DFT results

r2SCAN gives GaZnNi4Hf2 in P-31m an E_f of -0.53 eV per atom.
r²SCAN+rVV10 gives AlPtCoTi in F-43m an E_f of -0.90 eV per atom.
BLYP gives MgTaPd6 in P4/mmm an E_f of -0.56 eV per atom.
PBEsol predicts that LiGe2P3 in Cc (remark: doubtful: it relaxed to a cell whose proportions differ from the given one's by over 8%) has an E_f of -0.16 eV per atom.
LDA gives ZrK2I4Br2 in I4/m an E_f of -1.66 eV per atom.
MACE-MPA-0 (machine-learned potential) predicts that InBAl2N4 in P3m1 has an E_f of -0.61 eV per atom.
PBEsol gives TaIr in Pnma an E_f of -0.55 eV per atom.
r2SCAN gives Ni2Pt3Fe2 in I4mm (remark: doubtful: it includes the strain energy of another functional's geometry) an E_f of -0.17 eV per atom.
r2SCAN gives AgKH3 in I4/mmm an E_f of -0.04 eV per atom.
r2SCAN predicts that Na4TeO5 in I4 has an E_f of -1.66 eV per atom.
LDA gives Mg2SrTe3 in P-3m1 (remark: doubtful: it includes the strain energy of another functional's geometry) an E_f of -1.11 eV per atom.
r2SCAN predicts that Ca3MgFe2O9 in P-3m1 has an E_f of -2.33 eV per atom.
SevenNet-0 (machine-learned potential) predicts that Zn2Ti2SnO8 in C2/m has an E_f of -2.22 eV per atom.
LDA gives Fe7W6 in R-3m (remark: doubtful: it includes the strain energy of another functional's geometry) an E_f of -0.14 eV per atom.
r2SCAN gives MoNbBa2O6 in Fm-3m (remark: not the ground state; doubtful) an E_f of -2.96 eV per atom.
LDA predicts that SnSr2Cl8 in C2/m (remark: doubtful: it includes the strain energy of another functional's geometry) has an E_f of -1.94 eV per atom.